Computed values

formula	symmetry	case	functional	remark	result
monoclinic hafnium(IV) oxide	P2_1/c, monoclinic	complex formed by Sn incorporated on the Hf sublattice and Y incorporated on the Hf sublattice (Sn_{Hf}–Y_{Hf}), net charge -1 e	DFT-r2SCAN	-	Hf Bader charge (one atom, 3.1 Å from the defect center) 2.65 e; O Bader charge (one atom, 3.1 Å from the defect center) -1.31 e; ⟨q_Bader⟩ over 2 O atoms at 3.2 Å from the defect centre -1.35 e; O Bader charge (one atom, 3.6 Å from the defect center) -1.34 e; O Bader charge (one atom, 3.9 Å from the defect center) -1.36 e; O Bader charge (one atom, 4.0 Å from the defect center) -1.34 e
amorphous indium gallium zinc oxide with an atomic ratio of In:Ga:Zn = 3:2:1	-	O atom (bonded to 2 In, 1 Ga and 1 Zn at 1.85 to 2.43 Å), defect-free, melt-quenched sample 8	DFT-r2SCAN	such values missed their lab check; a learned potential made the glass	¹⁷O NMR quadrupolar coupling parameter C_Q -3.30 MHz; electric-field-gradient (EFG) asymmetry η 0.65
hydroxylated wurtzite ZnO(0001), with 5.6 bridging OH per nm²	-	Sn atom (in C5H14NOSn; bonded to O, C and N, and to 2 O of the surface) of the adsorbed product of the step O-Sn(iPr)(NMe2)2* + H2O → O-Sn(iPr)(NMe2)(OH)* + HNMe2 (earlier: Sn(iPr)(NMe2)3 binds at O-H and loses NMe2 as HNMe2), coverage 0.92 per nm²	r2SCAN ΔSCF on r2SCAN+rVV10 geometries	its lab check passed, but had no case like this; the slab has an unscreened polarization field; the slab's own field lowers the top's lines by roughly 0.2 eV against the substrate's; its calibration, in a metal, may not carry over; the product may have lower forms	Sn 3d5/2 core ionization energy (relative to the vacuum level of the surface with no adsorbate, calibrated using one experimental peak) 489.25 eV
Mg-Si co-doped wurtzite AlN with 16.7% Mg and 16.7% Si on the cation sites	-	(0001) layer under equibiaxial strain of +1%, one Al32Mg8Si8N48 special quasi-random cell, domain-wall-free polarity inversion through the h-BN-like layered structure	DFT (LDA)	the same calculation in r2SCAN+rVV10 missed its lab check; real films switch at far lower fields	forward intrinsic coercive field (maximum-slope estimate from the switching path) 32.9 MV/cm; intrinsic coercive field for backward switching, from the steepest slope of the energy path 33.0 MV/cm
amorphous In-Zn oxide (In:Zn = 5:1)	-	O atom (bonded to 4 In; 3.34 Å from the defect) at interstitial H (charge -1; as H on metal; nearest metals In at 1.8 Å, In at 2.2 Å, In at 2.8 Å, In at 3.0 Å and In at 3.3 Å)	HSE06 on r2SCAN geometries	such values missed their lab check; a learned potential made the glass; the structure isn't a minimum in HSE06; usually not the lowest form at this charge	¹⁷O NMR quadrupolar coupling parameter C_Q 3.63 MHz
Al2SbAs	P-4m2	Ge on Al's site, an ordered alloy	r2SCAN+rVV10	this charge state isn't settled	nearest-neighbour Ge–As distance, charge state 0 2.59 Å; Ge displacement from the ideal lattice site, charge state 0 0.07 Å
α-quartz SiO2(0001) with 9.7 geminal silanols/nm² and 5.6 added HCl/nm²	-	one impact of a neutral 25 eV Ar atom, normal incidence, aimed 0.1 Å from the highest Si atom, on a line passing 1.22 Å from an Cl 0.6 Å above the top and 0.10 Å from an Si 1.1 Å below the top, slab at 0 K, depths below the host's highest atom, negative above it	r2SCAN molecular dynamics	the total energy wasn't well conserved; one trajectory, not a mean	potential energy change at 329.4 fs 8.00 eV; potential energy change at 532.6 fs 5.16 eV
tantalum(III) nitride	P-6m2, hexagonal	Ar diffusing interstitially, in its equilibrium configuration Ar kicks out a host N atom and occupies its site	PBEsol on rescaled r2SCAN geometries	not checked against measurements; the small cell strains the interstitial, raising its energy; a lower, broken-up form of the interstitial isn't counted; the small cell strains the saddle, raising its energy; a lower path may have been missed; reaching this path from the most stable site may cost more	Em (3D diffusion, without ZPE) 2.75 eV; Em for 3D diffusion (incl. r2SCAN ZPE) 2.74 eV
O/Cu(111) at a coverage of 9.1 atoms/nm²	-	recoil ejection of O from the surface, primary knock-on atom O, 1.45 Å deeper than the outermost atom, 4 O–Cu bonds to the slab, directed along the normal toward vacuum, 0.66 nm² cell, 0 K	DFT-r2SCAN	-	mean length of its O–Cu bonds with the surface prior to the kick 1.97 Å; Bader effective charge of the struck oxygen atom before momentum transfer -1.05 e; mean Bader charge on the bonded Cu neighbors before the kick 0.47 e
gaseous HfCp(OH)3	-	name: (cyclopentadienyl)trihydroxohafnium	G0W0@ωB97X-D3(BJ)//ωB97X-D3(BJ)	not checked against measurements	ionisation energy of occupied level 1, counted from the highest, degenerate levels grouped 9.1 eV; ionisation energy of occupied level 2, counted from the highest, degenerate levels grouped 10.7 eV; ionisation energy of occupied level 3, counted from the highest, degenerate levels grouped 11.0 eV; ionisation energy of occupied level 4, counted from the highest, degenerate levels grouped 11.9 eV; ionisation energy of occupied level 5, counted from the highest, degenerate levels grouped 13.4 eV; ionisation energy of occupied level 6, counted from the highest, degenerate levels grouped 13.5 eV
reaction Mo(CH3NCH2)* → Mo* + CH3NCH2* on Si-terminated Mo3Si(110) precovered with 17.7 Si per nm²	-	supercell area of 1.35 nm²	rev-vdW-DF2	this method puts whole depositions too far uphill; the surface itself rearranges; an adsorbed state may be short-lived; the search may have missed a lower arrangement of the layer	reaction energy with each species adsorbed separately 0.07 eV
cleavage of the Si–Ge bond by aqueous HF2⁻ in the SiF3-Ge(GeH3)3 cluster model of SiGe	-	microsolvated by 3 extra waters, 1 mol/L etchant, associative route	ωB97M-V/C-PCM//B3LYP-D4	this method missed its lab check; in ωB97M-V/SMD it lies below a neighboring minimum, so is no barrier from that side	free energy of the H-transfer transition state TS4 relative to the isolated reactants at 25 °C -23.7 kJ mol⁻¹
(111) face of TiN with NH filling all positions of the missing next nitrogen layer	-	O atom (in CO2; bonded to C, and to 3 Ti of the surface) of reacted CO2 (turned into CHNO2 (with NH from the slab, on Ti)), at a coverage of 1.08/nm²	PBEsol ΔSCF on r2SCAN+rVV10 geometries	its lab check passed, but had no case like this; an idealized termination; other products may be lower	O 1s binding energy (referenced to the Fermi level, calibrated to one measured line) 531.68 eV
amorphous In-Ga mixed oxide with a molar In-to-Ga ratio of 1:2	-	O atom (neighbours Ga at 1.90 Å (which has 4 O), Ga at 1.97 Å (5 O), In at 2.20 Å (5 O), In at 2.24 Å (6 O); 2.45 Å from the defect) at an O vacancy holding one H (charge +1; as H on metal; the missing O was bonded to 1 In and 2 Ga; nearest metals Ga at 1.7 Å, In at 2.0 Å, Ga at 2.6 Å, Ga at 3.3 Å and In at 3.4 Å)	DFT-r2SCAN	not checked against measurements; a learned potential made the glass; without the cell's charged background, about 0.2 eV higher per unit of positive charge; with the core hole its sign may differ	initial-state contribution to the O 1s binding energy shift from the average over O atoms in the defect-free film 0.88 eV; change in the atom's initial-state O 1s binding energy on introducing the defect 0.49 eV
germanium(II) telluride	R3m, rhombohedral	polar rhombohedral phase, tension in the [2-1-10] direction, other stresses zero	DFT-r2SCAN	past the first instability in r2SCAN	length of the most stretched Ge–Te bond at 20% tensile strain 3.584 Å; length of the most stretched Ge–Te bond at 22.5% tensile strain 3.670 Å; length of the most stretched Ge–Te bond at 25% tensile strain 3.763 Å; length of the most stretched Ge–Te bond at 27.5% tensile strain 3.862 Å
gas-phase dissociative electron attachment e⁻ + InMe2(NMe3) → InMe2⁻ + NMe3	-	-	CCSD(T)//ωB97X-D3(BJ)	not checked against measurements	thermochemical threshold Eth(0 K) -0.56 eV
AlN(0001) with OH on three of every four top Al atoms and H2O on the fourth, with adsorbed CF2	-	undissociated, 1.00 molecules/nm²	r2SCAN+rVV10	the slab has an unscreened polarization field; the surface is metastable, as it has a lower form; at best metastable, as a reacted form is lower in r2SCAN+rVV10	Bader charge on the adsorbate (net, positive for electron loss) -0.06 e; vacuum-level change caused by the adsorbate 0.15 eV
unpassivated germanium (100) in the p(2×2) tilted-dimer structure	-	Cl atom (bonded to Ge of the surface) of the adsorbed product of the step SiCl3* → SiCl2* + Cl* (earlier: Si2Cl6 dissociates at its bond to SiCl3; SiCl3 = trichlorosilyl), at a coverage of 0.78/nm²	r2SCAN ΔSCF on r2SCAN+rVV10 geometries	not checked against measurements; the product may have lower forms	Cl 2p3/2 BE shift (reference: Cl attached to Si in Si2Cl6 vapor) -3.38 eV; Cl 2p3/2 BE shift, initial-state part (reference: Cl bonded to Si in gas-phase Si2Cl6) -1.22 eV; final-state effect on the Cl 2p3/2 core-electron binding energy shift from Cl bonded to Si in gaseous Si2Cl6 -2.16 eV
gas-phase proton-transfer reaction SiH(OCH3)3 + H2 → SiH2(OCH3)2 + CH3OH	-	-	ωB97X-D3(BJ)	-	entropy of activation at 298 K and 1 bar (singlet pathway, from separated reactants) -130.4 J/(mol K); ΔZPE‡ (singlet, relative to separated reactants) 13.4 kJ mol⁻¹
clean (110) surface of InAs	-	reaction H2O(g) → OH* + H* (dissociative adsorption; OH goes to the In atom and H to the As atom) at two bonded surface atoms (bare In and bare As), 1.57 nm² supercell	RPBE//r2SCAN+rVV10	r2SCAN+rVV10 missed its lab check on barriers	activation barrier from the adsorbed state 1.48 eV; transition state energy with respect to the isolated reactants 1.08 eV; reverse activation energy 0.42 eV
4H-carborundum	-	complex formed by Cl incorporated on the C sublattice and the F interstitial (Cl_{C}–F_{i}), 4H polytype, charge -1, spin 1/2, on the hexagonal site of C, about C1 symmetry, nucleus: C with 4 Si at 1.84 to 1.89 Å, 1.84 Å from the atom with the most spin	DFT-HSE06	-	¹³C hyperfine A-tensor eigenvalue closest to zero 20.0 MHz; intermediate-magnitude principal value of the ¹³C hyperfine tensor 20.2 MHz; principal ¹³C hyperfine coupling constant of largest magnitude 27.5 MHz; core spin-polarisation contribution to the ¹³C Fermi contact term -0.82 MHz
H2 on acac-precovered Mo(110) (1.7 acac/nm²)	-	1.75 nm² cell, acac: acetylacetonate	rev-vdW-DF2	the search may have missed a lower arrangement of the layer	Bader charge on the adsorbate (net) -0.15 e; adsorption-induced work function change -0.04 eV; largest harmonic frequency of the adsorbed species 2510 cm-1
ordered Ga0.5Al0.5Sb	P-4m2, tetragonal	Mn incorporated on the Al sublattice (Mn_{Al}), ordered alloy	r2SCAN+rVV10	-	number of unpaired electrons (q = 0) 4; number of unpaired electrons (q = -1) 5; local magnetic moment on the Mn atom in charge state 0, within its PAW sphere 4.13 μ_B; local magnetic moment on the Mn atom in charge state -1, within its PAW sphere 4.22 μ_B
amorphous In-Zn oxide (In:Zn = 1:3)	-	Zn atom (neighbours O at 1.89, 1.93, 1.96 and 2.06 Å; nearest metal Zn at 2.68 Å; 2.51 Å from the defect) at interstitial H (charge +1; as a hydroxyl; nearest metals Zn at 2.3 Å, Zn at 2.5 Å, Zn at 2.5 Å, Zn at 2.5 Å and In at 2.6 Å)	LAK on r2SCAN geometries	such values missed their lab check; a learned potential made the glass	⁶⁷Zn NQCC (C_Q) 30.4 MHz; electric-field-gradient (EFG) asymmetry η 0.58
reaction Al(CH3CH(CH2)CH3)2(acac)* → Al(CH3CH(CH2)CH3)2* + acac* on Al/Cu-terminated θ-CuAl2(101)	-	acac: acetylacetonate	harmonic transition-state theory on optB88-vdW//rev-vdW-DF2	the same calculation in rev-vdW-DF2 missed its lab check on barriers	log10 of the reverse rate constant in s⁻¹ at 300 °C, per site at unit coverages 11.2; log10 of the reaction probability per incident gas molecule at 300 °C 0.0
the reaction Ti(N(CH3)2)2Cl2(g) + 4 SiH4(g) → TiSi2(s) + 2 CH3NCH2(g) + 2 SiH3Cl(g) + 6 H2(g)	-	-	r2SCAN+rVV10//rev-vdW-DF2	this method missed its lab check, putting depositions too far uphill	reaction energy (electronic) 3.05 eV; reaction Gibbs energy at 200 °C with all gaseous species at partial pressures of 1 bar -0.28 eV; reaction Gibbs energy at 300 °C with all gaseous species at partial pressures of 1 bar -0.87 eV; reaction Gibbs energy at 400 °C with all gaseous species at partial pressures of 1 bar -1.48 eV
O dangling bond with a single Ge back-bond near the GeO2/Ge(110) interface	-	1.6 Å deep in a-GeO2, measured from interface 1	DFT-HSE06	one site in one model; the defect moves or rebonds away from this site; its rebonding leaves an atom further out short of a bond	net magnetic moment (spin only) in charge state 0 1 μ_B; nearest-neighbour distance of the O atom (O–Ge), q = 0 1.735 Å; net atomic charge on the O atom from IAO population analysis, charge state 0 -0.81 e; largest Hirshfeld atomic magnetic moment, on Ge, in charge state 0 0.47 μ_B
monoclinic HfO2(010) slab contacted on both sides by TiN(001)	-	added O atom (bonded to 5 Ti at 2.09 to 2.22 Å; 2.3 Å into the electrode from the electrode's outer plane) at interstitial O (2.3 Å into the electrode from the electrode's outer plane) in a stack	r2SCAN ΔSCF	atoms' shifts narrowly missed their lab check; one small model of the interface; the stack has a lower, rebuilt form; includes a wider rearrangement of the stack; atoms move off their sites; the shift's zero is unsure by a few tenths of an eV; includes this model's interface dipole	binding-energy shift of the O 1s photoelectron line from its mean position in defect-free m-HfO2(010) at 3–5.5 Å from the metal -0.37 eV
uncovered (111) face of silver	-	band of the symmetric Si-C stretch of CH3 bonded to Si (one mode per cell) at the reacting site after the step SiMe3(NMe2) → SiMe3* + NMe2*, 1.2 nm² surface cell	rev-vdW-DF2	the product may have lower forms	mean bond length ⟨r⟩ of the stretching bonds 1.901 Å
Ga_As near the Al2O3/As-terminated GaAs(001) interface	-	6.5 Å into the GaAs from interface 2, the lower As-terminated (001) face of GaAs against Al2O3, at a site bonded to 4 Ga	DFT-r2SCAN	one site in one model; the same calculation in HSE06 missed its lab check	(-1/-2) charge transition level above the VBM of GaAs 0.58 eV
cobalt metal	P6_3/mmc, hexagonal	shear plane (11-22), shear direction [-1-123], remaining stresses zero	DFT-PBEsol	-	smallest cobalt–cobalt separation at maximum stress between atoms that were neighbours at zero strain 2.36 Å; maximum Co-Co distance at maximum stress among pairs that are neighbors at zero strain 2.66 Å
Be-Sn co-doped wurtzite AlN with 12.5% Be and 12.5% Sn on the cation sites	-	zero pressure, single Al36Be6Sn6N48 SQS realization, uniform (no nucleation or domain walls) switching through the layered hexagonal structure	DFT (LDA)	the same calculation in r2SCAN+rVV10 missed its lab check; real films switch at far lower fields	forward intrinsic coercive field (maximum-slope estimate from the switching path) 25.5 MV/cm; intrinsic coercive field for backward switching, from the steepest slope of the energy path 25.5 MV/cm